DFT results

formula & system & theory & remark & result \\
\hline
SiH4 on unpassivated amorphous InGaZnO4 & coverage 0.86 per nm², reacted: split into SiH3 (on O) and H (on Ga), 1 Si-H bond opened & ωB97M-V//r2SCAN+rVV10 & not checked against measurements; one small patch, and a learned potential made the glass; other products may be lower & E_ads for reactive adsorption from the gas phase (negative if exothermic) -2.15 eV \\
amorphous SiO2 with 4.1 OH/nm² & (cyclopentadienyl)tris(dimethylamido)hafnium adsorbed on a full inhibitor layer of butyltrihydroxysilane (bound by Si(nBu)(OH)3 + H* → SiC4H11O2* + H2O; 2.8 per nm²), 1.45 nm² cell & transition-state theory on optB88-vdW//r2SCAN+rVV10 & not checked against measurements; one patch of a glass that a learned potential made; the slab has a lower form; with estimated vibrations & Arrhenius parameter E_a of molecular desorption at 250 °C 1.21 eV; log10 of the rate coefficient for molecular desorption in s⁻¹ at 150 °C 4.6; log10 of the rate coefficient for molecular desorption in s⁻¹ at 250 °C 7.4; log10 of the rate coefficient for molecular desorption in s⁻¹ at 350 °C 9.3 \\